DFT results

| formula | space group | case | method | result |
|---|---|---|---|---|
| Th-Pt compound ThPt2 | Fd-3m | neutral missing platinum atom (V_Pt), 24-atom cell, Pt-rich growth conditions | r2SCAN meta-GGA | defect formation enthalpy ΔH_f 2.67 eV |
| Al2CNTi4(10-10) | P-3m1 | 5.3 Å slab | DFT (PBE) | surface energy γ 2.34 J m⁻² |